Calculated properties

RPBE gives Th3C2As (P-3m1) (compare: mixture) a V$_{RPBE}$ of 22.12 Å^3/atom and an E$_{form}$ (GGA-RPBE) of -0.643 eV per atom.
Boltzmann equation in r²SCAN gives Ag2 Bi1 Na1 O4 (P2/c) (temperature: 300) a directionally averaged lattice thermal conductivity κ$_L$ at 300 K from the r2SCAN phonon BTE of 1.06 W/(m K).
HSE06 gives PbGeO3 (R-3) an E$_{form}$ of -1.5 eV per atom.
r2SCAN gives Au3 Ba1 Ca2 Pt1 (Imm2) a magnetic moment per atom of 0.0 μB per atom.